* Br2 Cl4 Cs2 Np1 in I4/mmm: r2SCAN+rVV10 shifted to the HSE06 gap onset of direct absorption at 1 per μm 3.62 eV, calculated onset above band gap 0.18 eV, onset of direct absorption at 10 per μm 5.00 eV, direct absorption at 589 nm 0.00 per μm, efficiency of an ideal solar cell 0.5 μm thick by direct absorption 0.6 %